DFT-r2SCAN run on monoclinic hafnia in P21/c, Ta_Hf–N_i complex (remark: Ta_Hf–N_i(-2) can rearrange into a lower defect; Ta_Hf–N_i can rearrange into a lower defect; N_i(-3) can rearrange into a lower defect; the host may rearrange around N_i(-3); N_i can rearrange into a lower defect) finished: pair binding energy ((Ta_Hf-N_i)^{2-} formed from Ta_Hf^{+} + N_i^{3-}, isolated defects minus complex) = 1.06 eV
r²SCAN with HSE06 band edges run on Na4CdU3N8 in R-3m, N vacancy, site 18h at 0.15 0.85 0.1, in equilibrium with the phases into which the crystal would decompose finished: formation energy (charge +3, Fermi level at VBM) = -0.97 eV, formation energy (charge +2, Fermi level at VBM) = -0.59 eV, formation energy (charge +1, Fermi level at VBM) = 0.44 eV, formation energy (charge 0, Fermi level at VBM) = 1.72 eV
DFT-HSE06 run on InNbO4 in P2/c, Nb on In's site finished: free-to-bound emission linewidth at room temperature (hole capture in charge state +1) = 0.69 eV
DFT-HSE06 run on bixbyite indium(III) oxide in Ia-3, F_i–H_i complex finished: (+/0) level relative to the valence band maximum = 0.29 eV, (+/0) level's depth below the conduction band minimum = 2.31 eV
DFT-r2SCAN run on LiRuIn2 in Fm-3m, (100) surface, ending in 2 In over LiRu and, on the other side, ending in LiRu over 2 In finished: mean surface excess energy per unit area = 1.46 J/m2, half the trace of the mean surface stress tensor (tensile positive) = 0.9 N/m
r²SCAN with HSE06 band edges run on wurtz-stannite CdAg2GeS4 finished: p-type limit of E_F − E_V = 0.22 eV, n-type doping limit below the CBM = 0.37 eV
DFT-r2SCAN run on CsCl-type IrGa in Pm-3m, (110) surface, ending in IrGa over IrGa finished: surface energy = 1.16 J/m2
DFT-HSE06 run on arsenic selenide (As2Se3) in P-3m1, (0001) surface plane, Se-terminated, with As beneath, from the bulk band edges finished: ionization potential (IP) = 5.41 eV
DFT-r2SCAN run on GaCu2RuSc4(0001) surface in R-3m, terminated by half a plane of Cu, with Sc beneath finished: mean surface excess energy per unit area = 1.57 J/m2, half the trace of the mean surface stress tensor (tensile positive) = 2.0 N/m
DFT-r2SCAN run on scandium tellurate (Sc2TeO6) in P42/mnm, electron trapped by its own lattice distortion finished: self-trapping energy = 0.73 eV, level position below the CBM = 2.00 eV, strain energy of the distorted lattice = 1.27 eV, activation energy for hopping = 0.41 eV
DFT-r2SCAN run on AlNiHo(11-21) surface in P-62m, NiAl-terminated, with Ho beneath finished: work function Φ = 4.06 eV
r²SCAN+rVV10 with HSE06 band edges run on Si2Se in Cmcm, As_Se defect, in the growth environment that most promotes this defect finished: formation energy (charge +1, Fermi level at VBM) = 1.27 eV, formation energy (charge 0, Fermi level at VBM) = 0.76 eV, formation energy (charge -1, Fermi level at VBM) = 1.14 eV